Computed values

## Np2NSb(11-20) surface [R-3m, rhombohedral], 6.7 Å thick layer
MACE-MPA-0 (machine-learned potential) results
surface energy per unit area: 0.97 J m⁻²

## In8P7N [P3m1, trigonal]
M05-2X results
calculated band gap: 2.54 eV

## anti-ThCr2Si2-type Gd2BiO2(100) surface, 3.9 Å thick layer
PBEsol results
largest on-site spin moment: 6.800 Bohr magnetons

## ordered CaAs0.25P1.75 [Cm, monoclinic]
AM05 results
remark: doubtful: it includes the strain energy of another functional's geometry
formation energy from the elements: -0.75 eV atom⁻¹

## strontium ruthenium oxide SrRu2O6 [P-31m, trigonal], point defect P_O, sublattice concentration 1/18
LDA results
remark: doubtful: it includes the strain energy of another functional's geometry
ΔE_sub: 2.69 eV

## Zr3TiFe2As3 [Amm2]
HSE06 results
magnetization M: 0.61 Bohr magnetons per atom

## ordered Mg0.4Zn0.6S(100) surface [I-4m2, tetragonal], 5.8 Å thick layer
r²SCAN results
surface energy per unit area: 0.63 J m⁻²

## cobalt(II) fluorosulfate [P-3, trigonal], free-standing 2D crystal, 2L
HISS results
VBM depth below vacuum: 9.05 eV

## intermetallic GdLuNi4Al10 [C2/m, monoclinic]
PBEsol results
density of states within about 0.4 eV of the Fermi energy: 0.380 states/eV per atom
DOS spin polarization near EF: -11.52 %
largest on-site spin moment: 6.790 Bohr magnetons
mixing energy relative to LuNi2Al5 and GdNi2Al5 in the Immm structure: 0.127 meV atom⁻¹

## intermetallic Au2Al(001) surface [I41/amd, tetragonal], 17.1 Å thick layer
r²SCAN results
density of states within about 0.2 eV of the Fermi energy: 0.273 states/eV per atom

## Ruddlesden–Popper Sr3Ti2O7 [I4/mmm], H substituting for O (site 2 of 3), 1 in 14
HSE06 results
remark: doubtful
cell spin magnetic moment: 0.000 Bohr magnetons
largest on-site spin moment: 0.000 Bohr magnetons

## TiNi2Si6 [P-3m1], (10-10) surface, 12.8 Å film
HSE06 results
remark: doubtful: it includes the strain energy of another functional's geometry
surface energy per unit area: 1.49 J m⁻²

## aluminum silicide Al12Si [Im-3, cubic], (001) surface, 11.4 Å thick layer
PBEsol results
surface energy per unit area: 1.01 J m⁻²

## AgAl3As2Te2 [P-4m2, tetragonal], point defect S_Te, sublattice concentration 1/8
HISS results
calculated widest DOS gap near the Fermi level EF: 1.733 eV
calculated energy gap between occupied and unoccupied states: 1.733 eV

## intermetallic CaMg5Cu2 [Immm, orthorhombic]
PBEsol results
formation energy from the elements: -0.05 eV atom⁻¹

## intermetallic ScHfAg(001) surface [Pnma, orthorhombic], 18.1 Å thick layer
PBEsol results
calculated band gap: 0.00 eV

## niobium molybdenum oxide Nb2Mo2O11 [R-3m, rhombohedral], free-standing 2D crystal, 2L
MS2 results
VBM depth below vacuum: 8.89 eV

## Sc2As2STe5, sheet
optB88-vdW results
remark: doubtful
EA: 4.59 eV

## Ta2Mo4BC3 [Amm2, orthorhombic]
LDA results
remark: doubtful: it includes the strain energy of another functional's geometry
formation energy from the elements: 0.00 eV atom⁻¹

## intermetallic ScRu2RhGa4 [R-3m, rhombohedral], point defect In_Ga (next to 6 Ga, 1 Rh, 4 Ru and 3 Sc), sublattice concentration 1/16
r²SCAN+rVV10 results
density of states within about 0.4 eV of the Fermi energy: 0.346 states/eV per atom

## Sc4Zn [I4/mmm]
HSE06 results
density of states within about 0.4 eV of the Fermi energy: 1.001 states/eV per atom

## La2Ag2O5 [C2/m], (100) surface, 18.4 Å film
r²SCAN results
average nearest-neighbor distance: 2.154 Å
film thickness t from the outermost nuclear positions: 16.75 Å
shortest interatomic distance: 2.058 Å

## ruthenium palladium phosphide RuPdP [F-43m, cubic], (110) surface, 3.9 Å thick layer
SCAN+rVV10 results
density of states within about 0.2 eV of the Fermi energy: 1.023 states/eV per atom

## intermetallic ScHfRhZn [F-43m, cubic], point defect Ag_Rh, sublattice concentration 1/8
HSE06 results
density of states within about 0.4 eV of the Fermi energy: 0.439 states/eV per atom